Computed values

KRbNa2Cd2Te4 (C222, no. 21); vdW-DF-cx; electron effective mass: 0.14 m_e
In2GaAl3Sb6 (C222); r²SCAN; electron effective mass: 0.14 m_e
Sr2AuP (R-3m, no. 166); HSE; electron effective mass: 0.28 m_e
Sr2LaTaSe6 (R-3, no. 148); r2SCAN+D3(BJ)-ATM (remark: doubtful); electron effective mass: 0.46 m_e